Computed values

[LAK on r2SCAN geometries] amorphous In-Zn oxide (In:Zn = 1:5), Zn atom (bonded to 4 O; 2.49 Å from the defect) at interstitial H (charge +1; as a hydroxyl; nearest metals Zn at 2.3 Å, Zn at 2.4 Å, Zn at 2.5 Å, Zn at 2.5 Å and Zn at 2.8 Å) (remark: such values missed their lab check; a learned potential made the glass): zinc-67 quadrupolar coupling C_Q = 23.2 MHz
[r²SCAN] amorphous gallium zinc oxide with an atomic Ga:Zn ratio of 1:1, Zn atom (bonded to 4 O at 1.87 to 1.99 Å), defect-free quenched configuration #6 (remark: such values missed their lab check; a learned potential made the glass): zinc-67 quadrupolar coupling C_Q = -16.5 MHz, ηQ = 0.35
[r²SCAN] amorphous In-Zn oxide (In:Zn = 1:2), Zn atom (bonded to 4 O; 3.77 Å from the defect) at interstitial H (charge -1; as a hydroxyl; nearest metals Zn at 2.2 Å, Zn at 2.2 Å, Zn at 2.6 Å, In at 2.7 Å and In at 2.9 Å) (remark: such values missed their lab check; a learned potential made the glass; it may ionize in a larger cell; metals trap two of the electrons, and in HSE06 such forms are almost never as stable as charge +1): zinc-67 quadrupolar coupling C_Q = 12.0 MHz, ηQ = 0.24
[HSE06 on r2SCAN geometries] amorphous In-Ga-Zn oxide (In:Ga:Zn = 1:4:1), Zn atom (bonded to 4 O; 3.80 Å from the defect) at an O vacancy holding two H (charge +2; as one H on metal and a hydroxyl; the missing O was bonded to 3 Ga; nearest metals Ga at 1.5 Å, Zn at 2.9 Å, Ga at 3.0 Å, Ga at 3.0 Å and Ga at 3.0 Å) (remark: such values missed their lab check; a learned potential made the glass; includes a lasting rearrangement of the glass): zinc-67 quadrupolar coupling C_Q = -21.8 MHz